Computed values

Crystal; Space group; Case; Theory; Remark; Result; lab value
RuCoNi2; R-3m; (10-10) surface, 5.1 Å film; optPBE-vdW; -; "electronic density of states near the Fermi level (within about 0.2 eV) 1.654 states/eV per atom; degree of spin polarisation around EF -32.90 %; maximum spin magnetic moment on a single atom 1.817 μB"; -
ordered GaSe0.5S0.5; #166; neutral sulfur vacancy (VS), 32-atom simulation cell, with respect to the elemental phases; DFT (LDA); doubtful: it includes the strain energy of another functional's geometry; formation enthalpy 3.38 eV; -
(001)-oriented LaIrZn surface; #62; slab thickness = 12.3 Å; DFT-HSE06; -; electronic density of states near the Fermi level (within about 0.2 eV) 0.385 states/eV per atom; -
In3Ga3PAs5; #146; -; DFT-HSE06; -; "unit-cell edge length a 7.144 Å; c lattice constant 20.48 Å; volumetric mass density 5.279 g/cc; nearest-neighbor distance averaged over all atoms 2.495 Å; mean interatomic distance between indium and its 4 nearest neighbouring atoms 2.590 Å"; -
Fe3RuCo2Ni2; Fmm2; -; BEEF-vdW; -; "electronic density of states near the Fermi level (within about 0.4 eV) 1.192 states/eV per atom; degree of spin polarisation around EF -3.16 %; maximum spin magnetic moment on a single atom 2.514 μB"; -
(100)-oriented ordered Hf0.5Ti0.5B2 surface; #119; slab thickness = 6.4 Å; DFT-r2SCAN; -; electron work function 4.63 eV; -
Fe2CoGaC; #10; mercury substitutional on gallium (HgGa), 1 out of 6; DFT-r2SCAN; -; "unit-cell edge length a 3.806 Å; unit-cell edge length b 3.805 Å; c lattice constant 3.800 Å; mean dopant–neighbour distance over the 12 closest atoms 2.770 Å; ΔV/V (per-atom volumes) 1.522 %"; -
Ba2Sr3InGa5; #187; neutral gallium vacancy (VGa) (4-fold site), 33-atom simulation cell, with respect to the elemental phases; DFT-PBEsol; -; formation enthalpy 1.50 eV; -
Pb2Sn2S3Te; #2; -; HSE12s; -; "computed maximum gap around the Fermi energy 0.251 eV; computed highest occupied to lowest unoccupied eigenvalue gap 0.251 eV"; -
Ga3PSb2; R3; Ge substituting for Ga (site 3 of 4), 1 in 24; DFT-r2SCAN; -; "unit-cell edge length a 7.226 Å; c lattice constant 20.59 Å; mean dopant–neighbour distance over the 4 closest atoms 2.581 Å; ΔV/V (per-atom volumes) 0.513 %"; -
ScTaCr4; #216; neutral chromium vacancy (VCr), 24-atom simulation cell, with respect to the elemental phases; optB86b-vdW; doubtful: it includes the strain energy of another functional's geometry; formation enthalpy 3.52 eV; -
SrLaTi2O6; #121; neutral titanium vacancy (VTi), supercell size: 40 atoms; DFT-r2SCAN; -; electronic density of states near the Fermi level (within about 0.4 eV) 0.000 states/eV per atom; -
Pd7In; #139; -; DFT-r2SCAN; -; "unit-cell edge length a 3.945 Å; c lattice constant 15.85 Å; volumetric mass density 11.57 g/cc; nearest-neighbor distance averaged over all atoms 2.780 Å; shortest interatomic distance d_min 2.777 Å"; -
Hf4Co7Si6; #229; gold substitutional on cobalt (AuCo) (6-fold site), 1 out of 14; SevenNet-l3i5 (machine-learned potential); -; ΔE_sub 0.63 eV; -
LaMn2BSi2; #123; aluminum substitutional on silicon (AlSi), 1 out of 8; DFT-HSE06; doubtful: it includes the strain energy of another functional's geometry; ΔE_sub 0.12 eV; -
SrPt3P; #12; neutral argon interstitial (Ar_i), supercell size: 30 atoms; DFT-r2SCAN; -; displacement d_max of the most displaced host atom 0.646 Å; -
TiCrIr6; P-6m2; Au substituting for Ir (site 2 of 2), 1 in 18; MACE-MPA-0 (machine-learned potential); -; ΔE_sub 1.22 eV; -
BaAuSbTe3; P21/m; neutral Sb-on-Te antisite (next to 3 Au, 2 Ba and 1 Sb), 24-atom cell; DFT-r2SCAN; -; "average outward displacement of the defect's nearest neighbors -0.069 Å; displacement d_max of the most displaced host atom 0.448 Å"; -
IrSi; P21/c; (010) surface, 15.9 Å film; DFT-r2SCAN; -; surface energy σ 2.21 J/m²; -
(110)-oriented ordered Ba0.5Sr0.25Ca0.25 surface; #99; slab thickness = 13.5 Å; WC; -; electron work function 1.03 eV; -
Pt7ZnSi2; I4/mmm; -; DFT-PBEsol; without LO-TO splitting; highest-frequency Γ mode without LO–TO splitting 409 cm⁻¹; -
Ca4PBr5; C2/m; Ge substituting for P, 1 in 4; DFT-PBEsol; -; ΔE_sub 2.64 eV; -
K2ScInO4; #10; -; DFT-HSE06; -; "computed maximum gap around the Fermi energy 4.500 eV; computed highest occupied to lowest unoccupied eigenvalue gap 4.500 eV"; -
La2Se3; #167; -; DFT-HSE06; -; formation enthalpy -2.24 eV/atom; La2Se3 (cubic, I-43d): formation enthalpy -933 kJ/mol (298 K)
Sn2PbP2Se6; #147; -; DFT-r2SCAN; -; elastic-constant Debye temperature TD 160.5 K; -
Ba2HfOS3; Immm; (010) surface, 7.5 Å film; DFT-HSE06; -; computed min. direct gap 2.047 eV; -
MgTi2O4; #141; -; HSEsol; -; electronic density of states near the Fermi level (within about 0.4 eV) 0.310 states/eV per atom; -
NiAg2Cu5; #47; neutral nickel vacancy (VNi), supercell size: 32 atoms; r2SCAN+rVV10; -; electronic density of states near the Fermi level (within about 0.4 eV) 0.387 states/eV per atom; -
MnFeCo3PtNi2; #10; -; AM05+SOC; -; "electronic density of states near the Fermi level (within about 0.4 eV) 1.190 states/eV per atom; maximum spin magnetic moment on a single atom 3.184 μB; maximum magnitude of the site-projected orbital moment 0.079 μB"; -
Si5C7; #25; neutral silicon vacancy (VSi) (site 2 of 5), supercell size: 48 atoms; GFN1-xTB (tight binding); -; electronic density of states near the Fermi level (within about 0.4 eV) 0.032 states/eV per atom; -
Sc3InGaN5; #160; germanium substitutional on indium (GeIn), 1 out of 4; DFT-HSE06; -; "computed maximum gap around the Fermi energy 1.503 eV; computed highest occupied to lowest unoccupied eigenvalue gap 0.000 eV"; -
Ca3Mg8La; #160; neutral native calcium interstitial (Ca_i), 48-atom simulation cell, with respect to the elemental phases; optB88-vdW; doubtful: it includes the strain energy of another functional's geometry; formation enthalpy 2.41 eV; -